Calculated properties

Q: What does r²SCAN+U give for Li4V7O12 in P21?
A: The calculated energy gap is 0.78 eV.

Task: estimate the hybrid DFT (HSE06) result for Sr3Nb6O11 in P-3m1.
Answer: calculated energy gap 1.40 eV